At the r²SCAN+rVV10 with HSE06 band edges level, a Se monovacancy in BiLaOSe2 (No. 129) (2c site (0.25, 0.25, 0.81), most favorable growth conditions for this defect) (remark: further charges may be stable; By its imaginary polar vibration the perfect crystal would distort at 0 K, and these numbers are for the undistorted form) shows an E_form (E_F at midgap) of 0.19 eV. According to r²SCAN+rVV10 with HSE06 band edges, a C monovacancy in C8H6Cl2O4 (No. 62) (Wyckoff position 8d at (0.01, 0.59, 0.71), chemical potentials set by the host's decomposition phases) has an E_form (E_F at midgap) of -0.02 eV. At the r²SCAN with HSE06 band edges level, N on S's site in Ag4P2S7 (C2/c) (site 4e at 0 -0.0 0.25, in the growth that favours it most) shows an E_form (E_F at midgap) of 0.53 eV. At the r²SCAN with HSE06 band edges level, N replacing O in MgSr2BaSi2O8 (No. 164) (6i, frac. coords. 0.18 0.82 0.68, growth conditions minimizing the defect's E_form) shows an E_form (E_F at midgap) of 1.34 eV. According to r²SCAN with HSE06 band edges, Al replacing Mg in wurtzite-derived Mg2SbN3 (No. 36) (reservoirs: phases into which the host would decompose) has an E_form (E_F at midgap) of 0.32 eV. According to r²SCAN with HSE06 band edges, an O antisite on the N site in Ba3P6O6N8 (No. 147) (Wyckoff 6g, x = 0.02, y = 0.33, z = 0.4, equilibrium with the decomposition phases) has an E_form (E_F at midgap) of 1.56 eV. According to r²SCAN with HSE06 band edges, O replacing N in SrSi7N10 (No. 7) (2a site at x = 0.2, y = 0.16, z = 0.33, growth conditions giving the lowest defect formation energy) has an E_form (E_F at midgap) of 0.40 eV. At the r²SCAN+rVV10 with HSE06 band edges level, Ce on La's site in LaMg3Bi3 (R-3) (in the growth that favours it most) shows an E_form (E_F at midgap) of -0.01 eV. According to r²SCAN+rVV10 with HSE06 band edges, Cr on Ba's site in hexagonal antiperovskite Ba3SbN (P63/mmc) (in the growth that favours it most) (remark: further charges may be stable) has an E_form (E_F at midgap) of 1.68 eV. According to r²SCAN+rVV10 with HSE06 band edges, a Te antisite on the Se site in In2ZnTeSe3 (No. 1) (1a site at x = 0.65, y = 0.62, z = 0.75, growth conditions giving the lowest defect formation energy) has an E_form (E_F at midgap) of 0.05 eV. At the r²SCAN with HSE06 band edges level, Si replacing Ga in AlGaO3 (No. 155) (at the chemical potential limit most favorable to the defect) shows an E_form (E_F at midgap) of 0.30 eV. According to r²SCAN with HSE06 band edges, Zn on Sr's site in Sr2ZnSi2O7 (P-421m) (in the growth that favours it most) has an E_form (E_F at midgap) of 1.36 eV.